- BrClO₂Pb₂Zn in Cm: DFT (LDA) average electron effective mass 0.39 m₀
- B₃InN₄ in P4̄m2: DFT-r2SCAN average electron effective mass 0.57 m₀
- Mg2CuInS4 in I-42m: DFT-r2SCAN average electron effective mass 0.23 m₀
- S₁₀Sn₃Zr₂ in P3̄m1: r²SCAN+D3(BJ) average electron effective mass 0.64 m₀